1. polar orthorhombic (Pca21) ZrO2 with Y on 12.5% of the cation sites and compensating vacancies on 3.12% of the O sites, with the dopants clustered on neighbouring sites, stress-free, Zr28Y4O62 cell, uniform polarization reversal through the tetragonal structure: r²SCAN+rVV10 (remark: not checked against measurements; the polar phase is strongly distorted; the reversed state isn't stable) barrier to the t-phase 11.6 meV per formula unit
2. vacancy-compensated Ba-doped Pca2₁ ZrO2, Ba on 3.12% of cation sites and vacancies on 1.56% of O sites, (001) film at 0% biaxial strain, one quasi-random Zr31BaO63 cell, uniform polarization reversal through the tetragonal structure: r²SCAN+rVV10 (remark: not checked against measurements; the reversed state isn't stable) barrier to the t-phase 40.1 meV per formula unit
3. La,Al-codoped polar orthorhombic (Pca2_1) Hf0.5Zr0.5O2 with La on 6.25% and Al on 6.25% of the cation sites and compensating vacancies on 3.12% of the O sites, stress-free, one quasi-random Hf14Zr14La2Al2O62 cell, uniform polarization reversal through the tetragonal structure: HSE06 on r²SCAN+rVV10 geometries (remark: not checked against measurements; the polar phase is strongly distorted; the tetragonal structure is distorted; the reversed state isn't stable) barrier to the t-phase 8.5 meV per formula unit
4. Gd,Ge-codoped polar orthorhombic (Pca2_1) HfO2 with Gd on 12.5% and Ge on 6.25% of the cation sites and compensating vacancies on 3.12% of the O sites, stress-free, one quasi-random Hf26Gd4Ge2O62 cell, uniform polarization reversal through the tetragonal structure: r²SCAN+rVV10 (remark: not checked against measurements; the tetragonal structure is distorted; the reversed state isn't stable) barrier to the t-phase 25.6 meV per formula unit
5. vacancy-compensated Nd-doped Pca2₁ Hf0.5Zr0.5O2, Nd on 12.5% of cation sites and vacancies on 3.12% of O sites, stress-free, one quasi-random Hf14Zr14Nd4O62 cell, uniform polarization reversal through the tetragonal structure: r²SCAN+rVV10 (remark: not checked against measurements; the tetragonal structure is distorted; the reversed state isn't stable) barrier to the t-phase 22.0 meV per formula unit
6. Y,Ti-codoped polar orthorhombic (Pca2_1) Hf0.5Zr0.5O2 with Y on 12.5% and Ti on 6.25% of the cation sites and compensating vacancies on 3.12% of the O sites, stress-free, one quasi-random Hf13Zr13Y4Ti2O62 cell, uniform polarization reversal through the tetragonal structure: r²SCAN+rVV10 (remark: not checked against measurements; the reversed state isn't stable) barrier to the t-phase 30.2 meV per formula unit
7. vacancy-compensated Al-doped Pca2₁ ZrO2, Al on 6.25% of cation sites and vacancies on 1.56% of O sites, (001) film at 0% biaxial strain, one quasi-random Zr30Al2O63 cell, uniform polarization reversal through the tetragonal structure: HSE06 on r²SCAN+rVV10 geometries (remark: not checked against measurements; the reversed state isn't stable) barrier to the t-phase 11.8 meV per formula unit
8. polar orthorhombic (Pca21) Hf0.5Zr0.5O2 with Al on 12.5% of the cation sites and Ta on 12.5% of the cation sites, stress-free, one quasi-random Hf12Zr12Al4Ta4O64 cell, uniform polarization reversal through the tetragonal structure: HSE06 on r²SCAN+rVV10 geometries (remark: not checked against measurements; the tetragonal structure is distorted; the reversed state isn't stable) barrier to the t-phase 30.7 meV per formula unit
9. polar orthorhombic (Pca21) HfO2 with Si on 9.38% of the cation sites, stress-free, one quasi-random Hf29Si3O64 cell, uniform polarization reversal through the tetragonal structure: HSE06 on r²SCAN+rVV10 geometries (remark: not checked against measurements; the polar phase is strongly distorted; the tetragonal structure is distorted; the reversed state isn't stable) barrier to the t-phase 2.3 meV per formula unit
10. vacancy-compensated Be-doped Pca2₁ HfO2, Be on 9.38% of cation sites and vacancies on 4.69% of O sites, stress-free, one quasi-random Hf29Be3O61 cell, uniform polarization reversal through the tetragonal structure: HSE06 on r²SCAN+rVV10 geometries (remark: not checked against measurements; the polar phase is strongly distorted; a more distorted form of the stress-free polar phase is lower; the tetragonal structure is distorted; the reversed state isn't stable) barrier to the t-phase 12.2 meV per formula unit
11. vacancy-compensated Cd-doped Pca2₁ Hf0.5Zr0.5O2, Cd on 9.38% of cation sites and vacancies on 4.69% of O sites, stress-free, one quasi-random Zr15Hf14Cd3O61 cell, uniform polarization reversal through the tetragonal structure: r²SCAN+rVV10 (remark: not checked against measurements; the polar phase is strongly distorted; a more distorted form of the stress-free polar phase is lower; the tetragonal structure is distorted; the reversed state isn't stable) barrier to the t-phase 8.4 meV per formula unit
12. vacancy-compensated Ba-doped Pca2₁ Hf0.5Zr0.5O2, Ba on 6.25% of cation sites and vacancies on 3.12% of O sites, stress-free, one quasi-random Hf15Zr15Ba2O62 cell, uniform polarization reversal through the tetragonal structure: r²SCAN+rVV10 (remark: not checked against measurements; the tetragonal structure is distorted; the reversed state isn't stable) barrier to the t-phase 43.0 meV per formula unit
13. La,Ti-codoped polar orthorhombic (Pca2_1) Hf0.5Zr0.5O2 with La on 12.5% and Ti on 6.25% of the cation sites and compensating vacancies on 3.12% of the O sites, stress-free, one quasi-random Hf13Zr13La4Ti2O62 cell, uniform polarization reversal through the tetragonal structure: r²SCAN+rVV10 (remark: not checked against measurements; the tetragonal structure is distorted; the reversed state isn't stable) barrier to the t-phase 30.8 meV per formula unit
14. vacancy-compensated Al-doped Pca2₁ ZrO2, Al on 12.5% of cation sites and vacancies on 3.12% of O sites, stress-free, one quasi-random Zr28Al4O62 cell, uniform polarization reversal through the tetragonal structure: r²SCAN+rVV10 (remark: not checked against measurements; the polar phase is strongly distorted; the reversed state isn't stable) barrier to the t-phase 8.2 meV per formula unit
15. polar orthorhombic (Pca21) HfO2 with Sb on 18.8% of the cation sites and compensating vacancies on 4.69% of the O sites, stress-free, one quasi-random Hf26Sb6O61 cell, uniform polarization reversal through the tetragonal structure: r²SCAN+rVV10 (remark: not checked against measurements; the tetragonal structure is distorted; the reversed state isn't stable) barrier to the t-phase 50.4 meV per formula unit
16. Y,Si-codoped polar orthorhombic (Pca2_1) ZrO2 with Y on 12.5% and Si on 6.25% of the cation sites and compensating vacancies on 3.12% of the O sites, stress-free, one quasi-random Zr26Y4Si2O62 cell, uniform polarization reversal through the tetragonal structure: r²SCAN+rVV10 (remark: not checked against measurements; the tetragonal structure is distorted; the reversed state isn't stable) barrier to the t-phase 0.9 meV per formula unit